When a surface Al atom (bonded to 3 N, and to C of the adsorbate; 1.8 Å below the adsorbate-free surface's top heavy atom) beside reacted GaMe3 (split into C2H6Ga (on Al and F) and CH3 (on Al)) on AlN(0001), with three F for every four top Al atoms (coverage 1.00 per nm²) is calculated with r2SCAN ΔSCF on r2SCAN+rVV10 geometries (remark: its lab check passed, but had no case like this; the slab has an unscreened polarization field; the slab's own field lowers the top's lines by roughly 0.55 eV against the substrate's; other products may be lower), the XPS chemical shift of Al 2p3/2 from the substrate component is 0.47 eV and the Al 2p3/2 BE shift from the substrate line (initial-state part only) is 0.38 eV. We ran PBEsol ΔSCF on r2SCAN+rVV10 geometries on a surface Al atom (bonded to 5 O, and to N of the adsorbate; 1.9 Å below the adsorbate-free surface's top heavy atom) beside intact adsorbed (3-aminopropyl)triethoxysilane on amorphous Al2O3 with 7.2 OH per nm² (coverage 0.45 per nm²) (remark: its lab check passed, but had no case like this; one small patch, and a learned potential made the glass; the surface is metastable, as it has a lower form) and found that its XPS chemical shift of Al 2p3/2 from the substrate component is 0.37 eV. We ran r2SCAN ΔSCF on r2SCAN+rVV10 geometries on an Al atom (bonded to 3 C, and to O of the surface) of intact adsorbed AlMe3 on pristine monoclinic HfO₂(001) (at a coverage of 0.95/nm²) (remark: not checked against measurements; the surface is metastable, as it has a lower form; at best metastable, as a reacted form is lower) and found that its Al 2p3/2 core-level shift vs. Al bonded to 3 C in gas-phase Al(CH3)3 is -1.12 eV, its initial-state Al 2p3/2 binding energy shift vs. Al bonded to 3 C in gas-phase AlMe3 is 0.23 eV and its final-state part of the Al 2p3/2 CLS vs. Al bonded to 3 C in gas-phase trimethylaluminum is -1.35 eV.